Calculated properties

When the (11-20) surface of BaCaGa4P4 (No. 164) (3.9 Å slab) is calculated with revPBE (remark: doubtful: it includes the strain energy of another functional's geometry), the surface formation energy is 0.47 J/m².

We ran SevenNet-0 (machine-learned potential) on Mn2PtNi (Cmmm) (remark: doubtful: it relaxed to a cell whose proportions differ from the given one's by over 8%) and found that its average volume per atom is 13.9 A^3/atom.

We ran rSCAN on platinum at the gold position (Pt_Au) in PdAu (No. 166) (biaxially strained by +0.8% in the (0001) plane ({111} in cubic notation), substituted fraction 1/16) (remark: doubtful) and found that its electronic DOS in a window of about ±0.4 eV centered on the Fermi energy is 0.676 states/eV per atom.

We ran optB88-vdW on indium at the magnesium position (In_Mg) in MgSc4CdAl2 (No. 166) (1 of 4 replaced) and found that its electronic DOS in a window of about ±0.4 eV centered on the Fermi energy is 0.679 states/eV per atom.